First-principles data

PBEsol+DMFT predicts that CoPtCu2 (I-4m2) has a largest lasting moment of a d shell in the paramagnet of 1.732 μB and a largest instantaneous moment of a d shell of 1.909 μB.